Ru6ZnSi5 [C2/m], neutral Si vacancy (site 2 of 3), 24-atom cell | PBEsol | electronic density of states near the Fermi level (within about 0.4 eV): 0.590 states/eV per atom
Y3Co2Sn3 [P-1, no. 2], Bi_Sn defect (3-fold site), 1 in 12 | LDA | electronic density of states near the Fermi level (within about 0.4 eV): 0.700 states/eV per atom
TiRh2Ni [P4/mmm, no. 123] | SOGGA11 | electronic density of states near the Fermi level (within about 0.4 eV): 0.921 states/eV per atom
V3Cr5 [Im-3m, no. 229], v_V[0] defect, 32-atom cell | HSE06 | electronic density of states near the Fermi level (within about 0.4 eV): 0.577 states/eV per atom
Zr5Ge4 [P63/mcm, no. 193], Mo_Zr defect (8-fold site), 1 in 20 | PBEsol | electronic density of states near the Fermi level (within about 0.4 eV): 0.428 states/eV per atom
D022 NbAl3, As_Nb defect, 11.1% As | vdW-DF3-opt1 | electronic density of states near the Fermi level (within about 0.4 eV): 0.228 states/eV per atom
CrMn2Al [P4/mmm, no. 123], Mn_Cr[0] defect, 32-atom cell | r²SCAN (remark: doubtful) | electronic density of states near the Fermi level (within about 0.4 eV): 0.641 states/eV per atom | spin polarization P close to the Fermi level: -26.06 % | total magnetization of the cell: 36.14 Bohr magnetons | largest single-site spin moment (m_max): 3.718 Bohr magnetons
Hf3IrAl3Si2 [P31m, no. 157], Ge_Si defect, 1 in 6 | PBEsol | electronic density of states near the Fermi level (within about 0.4 eV): 0.574 states/eV per atom
Mn4AuC2As [P-6m2, no. 187], Fe_Mn defect (site 1 of 2), 1 in 16 | r²SCAN+rVV10 | electronic density of states near the Fermi level (within about 0.4 eV): 0.436 states/eV per atom | spin polarization P close to the Fermi level: -15.46 % | total magnetization of the cell: 39.49 Bohr magnetons | largest single-site spin moment (m_max): 2.805 Bohr magnetons
Y2CoNiB2N2 [P-4m2] | LDA | electronic density of states near the Fermi level (within about 0.4 eV): 0.322 states/eV per atom
Sc3Pd2 [R-3, no. 148] | OFR2 | electronic density of states near the Fermi level (within about 0.4 eV): 1.063 states/eV per atom
Pt3Ni5Ge3Si5 [Cm, no. 8], Ru_Ni defect (next to 3 Ge, 3 Ni, 1 Pt and 3 Si), 1 in 10 | r²SCAN | electronic density of states near the Fermi level (within about 0.4 eV): 0.285 states/eV per atom
La7Bi3N2 [I4/mmm, no. 139], In_Bi defect (9-fold site), 1 in 6 | HISS | electronic density of states near the Fermi level (within about 0.4 eV): 0.575 states/eV per atom
CaCu5-type YFe5 [P6/mmm], La substituting for Y, 1 in 6 | r²SCAN | electronic density of states near the Fermi level (within about 0.4 eV): 0.785 states/eV per atom | spin polarization P close to the Fermi level: -63.50 % | total magnetization of the cell: 73.14 Bohr magnetons | largest single-site spin moment (m_max): 2.810 Bohr magnetons
AlB2-type TiB2 [P6/mmm], Li substituting for Ti, 1 in 8 | PBEsol | electronic density of states near the Fermi level (within about 0.4 eV): 0.185 states/eV per atom
ordered Mg0.5Zn0.5La2Ag [C2/m, no. 12] | SG4 | electronic density of states near the Fermi level (within about 0.4 eV): 1.104 states/eV per atom
W2MoN3 [P1, no. 1], V_W[0] defect (site 3 of 3), 36-atom cell | r²SCAN+SOC | electronic density of states near the Fermi level (within about 0.4 eV): 0.455 states/eV per atom
Y2Ir3Rh [R-3m] | HSE06 | electronic density of states near the Fermi level (within about 0.4 eV): 0.516 states/eV per atom | Hill shear modulus: 88.34 GPa | polycrystalline Young's modulus (Hill): 231.7 GPa | single-crystal elastic constant C11: 339.9 GPa | single-crystal elastic constant C12: 159.2 GPa | single-crystal elastic constant C13: 126.9 GPa
WPd6Zn [P4/mmm, no. 123], Pd_W[0] defect, 32-atom cell | BLYP | electronic density of states near the Fermi level (within about 0.4 eV): 0.643 states/eV per atom
MgHfRh4Zn2 [P4/mmm] | LDA | electronic density of states near the Fermi level (within about 0.4 eV): 0.418 states/eV per atom
V7Ge [Pm-3, no. 200], As_Ge defect, 1 in 4 | LDA | electronic density of states near the Fermi level (within about 0.4 eV): 1.035 states/eV per atom
Ti4NbCN4 [R3m, no. 160], V_Ti[0] defect (site 3 of 4), 40-atom cell | PBEsol | electronic density of states near the Fermi level (within about 0.4 eV): 0.354 states/eV per atom
WVS2Se2 [P1, no. 1], v_Se[0] defect (site 2 of 4), 24-atom cell | r²SCAN+SOC | electronic density of states near the Fermi level (within about 0.4 eV): 0.427 states/eV per atom
AlB2-type ScB2, W_Sc defect, 1 in 8 | HSE06 | electronic density of states near the Fermi level (within about 0.4 eV): 0.173 states/eV per atom